When hcp scandium (P63/mmc) is calculated with r2SCAN+rVV10, the site-resolved spin magnetic moment of Sc is 0.45 Bohr magnetons.

When cubic Laves phase Ni2Sc is calculated with PBE+D3, the site-resolved spin magnetic moment of Sc is 0.00 Bohr magnetons and the site-resolved spin magnetic moment of Ni is 0.00 Bohr magnetons.